MgRh2Ti in #123 by r2SCAN meta-GGA → imaginary part of the dielectric constant due to interband transitions at 3 eV 22, imaginary part of the dielectric constant due to interband transitions at 5 eV 11
Ti7NbN8 in Fm-3m by r2SCAN meta-GGA → imaginary part of the dielectric constant due to interband transitions at 3 eV 1.8, imaginary part of the dielectric constant due to interband transitions at 5 eV 5.6
MnNiTe in #216 by r2SCAN meta-GGA → imaginary part of the dielectric constant due to interband transitions at 3 eV 15, imaginary part of the dielectric constant due to interband transitions at 5 eV 8.6
Fe5TaV4 in #123 by r2SCAN meta-GGA → imaginary part of the dielectric constant due to interband transitions at 0.5 eV 90, imaginary part of the dielectric constant due to interband transitions at 0.75 eV 43, imaginary part of the dielectric constant due to interband transitions at 1 eV 28, imaginary part of the dielectric constant due to interband transitions at 1.25 eV 27, imaginary part of the dielectric constant due to interband transitions at 1.5 eV 25, imaginary part of the dielectric constant due to interband transitions at 2 eV 17
Cu3Pd2Zn in #12 by r2SCAN meta-GGA → imaginary part of the dielectric constant due to interband transitions at 0.5 eV 113, imaginary part of the dielectric constant due to interband transitions at 0.75 eV 55, imaginary part of the dielectric constant due to interband transitions at 1 eV 24, imaginary part of the dielectric constant due to interband transitions at 1.25 eV 15, imaginary part of the dielectric constant due to interband transitions at 1.5 eV 15, imaginary part of the dielectric constant due to interband transitions at 2 eV 13
tricopper antimonide in #194 by r2SCAN meta-GGA → imaginary part of the dielectric constant due to interband transitions at 3 eV 12, imaginary part of the dielectric constant due to interband transitions at 5 eV 7.8
Zr8C5 in R-3m by r2SCAN meta-GGA → imaginary part of the dielectric constant due to interband transitions at 0.5 eV 56, imaginary part of the dielectric constant due to interband transitions at 0.75 eV 34, imaginary part of the dielectric constant due to interband transitions at 1 eV 27, imaginary part of the dielectric constant due to interband transitions at 1.25 eV 21, imaginary part of the dielectric constant due to interband transitions at 1.5 eV 15, imaginary part of the dielectric constant due to interband transitions at 2 eV 14
Ge2In3NiSr3 in #189 by r2SCAN meta-GGA → imaginary part of the dielectric constant due to interband transitions at 3 eV 13, imaginary part of the dielectric constant due to interband transitions at 5 eV 4.9
InNi2Sr2 in #65 by r2SCAN meta-GGA → imaginary part of the dielectric constant due to interband transitions at 3 eV 7.5, imaginary part of the dielectric constant due to interband transitions at 5 eV 3.6
AgPd4Se8 in #216 by r2SCAN meta-GGA → imaginary part of the dielectric constant due to interband transitions at 3 eV 13, imaginary part of the dielectric constant due to interband transitions at 5 eV 3.6
Bi2InSe4 in #166 by r2SCAN+rVV10 → imaginary part of the dielectric constant due to interband transitions at 3 eV 24, imaginary part of the dielectric constant due to interband transitions at 5 eV 5.0
S5SrY4 in #12 by r2SCAN meta-GGA → imaginary part of the dielectric constant due to interband transitions at 3 eV 0.92, imaginary part of the dielectric constant due to interband transitions at 5 eV 3.4
BaNi2Ge2 in Cmcm by r2SCAN meta-GGA → imaginary part of the dielectric constant due to interband transitions at 0.5 eV 21, imaginary part of the dielectric constant due to interband transitions at 0.75 eV 20, imaginary part of the dielectric constant due to interband transitions at 1 eV 20, imaginary part of the dielectric constant due to interband transitions at 1.25 eV 27, imaginary part of the dielectric constant due to interband transitions at 1.5 eV 27, imaginary part of the dielectric constant due to interband transitions at 2 eV 11
Ge5Ru3Tb2 in #72 by r2SCAN meta-GGA → imaginary part of the dielectric constant due to interband transitions at 3 eV 15, imaginary part of the dielectric constant due to interband transitions at 5 eV 12
GaNbNi2 in #194 by r2SCAN meta-GGA → imaginary part of the dielectric constant due to interband transitions at 0.5 eV 20, imaginary part of the dielectric constant due to interband transitions at 0.75 eV 23, imaginary part of the dielectric constant due to interband transitions at 1 eV 35, imaginary part of the dielectric constant due to interband transitions at 1.25 eV 16, imaginary part of the dielectric constant due to interband transitions at 1.5 eV 15, imaginary part of the dielectric constant due to interband transitions at 2 eV 36
Ba3Cu2Ga3 in #12 by r2SCAN meta-GGA → imaginary part of the dielectric constant due to interband transitions at 3 eV 5.3, imaginary part of the dielectric constant due to interband transitions at 5 eV 4.2
Au4CuSc5 in #123 by r2SCAN meta-GGA → imaginary part of the dielectric constant due to interband transitions at 0.5 eV 73, imaginary part of the dielectric constant due to interband transitions at 0.75 eV 27, imaginary part of the dielectric constant due to interband transitions at 1 eV 10, imaginary part of the dielectric constant due to interband transitions at 1.25 eV 5.9, imaginary part of the dielectric constant due to interband transitions at 1.5 eV 6.0, imaginary part of the dielectric constant due to interband transitions at 2 eV 5.4
Mg3Y2 in #123 by r2SCAN meta-GGA → imaginary part of the dielectric constant due to interband transitions at 3 eV 8.9, imaginary part of the dielectric constant due to interband transitions at 5 eV 3.9
hP12-tungsten diboride by r2SCAN meta-GGA → imaginary part of the dielectric constant due to interband transitions at 0.5 eV 44, imaginary part of the dielectric constant due to interband transitions at 0.75 eV 71, imaginary part of the dielectric constant due to interband transitions at 1 eV 59, imaginary part of the dielectric constant due to interband transitions at 1.25 eV 32, imaginary part of the dielectric constant due to interband transitions at 1.5 eV 22, imaginary part of the dielectric constant due to interband transitions at 2 eV 14
La3ZnGa2 in P4/mmm by r2SCAN meta-GGA → imaginary part of the dielectric constant due to interband transitions at 3 eV 10, imaginary part of the dielectric constant due to interband transitions at 5 eV 7.1
Au2CaZn5 in #71 by r2SCAN meta-GGA → imaginary part of the dielectric constant due to interband transitions at 0.5 eV 98, imaginary part of the dielectric constant due to interband transitions at 0.75 eV 71, imaginary part of the dielectric constant due to interband transitions at 1 eV 41, imaginary part of the dielectric constant due to interband transitions at 1.25 eV 29, imaginary part of the dielectric constant due to interband transitions at 1.5 eV 24, imaginary part of the dielectric constant due to interband transitions at 2 eV 17
GaMgNiRh in #216 by r2SCAN meta-GGA → imaginary part of the dielectric constant due to interband transitions at 3 eV 8.9, imaginary part of the dielectric constant due to interband transitions at 5 eV 8.0
Mg6Rh5 in #71 by r2SCAN meta-GGA → imaginary part of the dielectric constant due to interband transitions at 3 eV 8.5, imaginary part of the dielectric constant due to interband transitions at 5 eV 4.3
In2NY6 in #225 by r2SCAN meta-GGA → imaginary part of the dielectric constant due to interband transitions at 3 eV 7.0, imaginary part of the dielectric constant due to interband transitions at 5 eV 11